compound & symmetry & case & functional & remark & result \\
\hline
Na3YO3 & Pm-3m & - & LDA & - & calculated E$_{g}$ (direct) 1.713 eV \\
PtAg & P-3m1 & on the lattice of AuAg & PBEsol & - & (ρλ)_ab 7.124 10⁻¹⁶ Ω m²; ρλ product along [001] 16.97 10⁻¹⁶ Ω m² \\
trigonal Hg$_{3}$SSe$_{2}$ & No. 156 & -1.6% uniaxial strain along [11-20] & PET-MAD-S 1.6 (machine-learned potential) & without LO-TO splitting & highest Γ-point phonon frequency 262 1/cm \\
Bi2Ti4O11 & C2/m & -2% biaxial strain in the (001) plane & PET-OMat-S (machine-learned potential) & - & min. optical phonon freq. at Γ (imag. as negative) 24.21 1/cm \\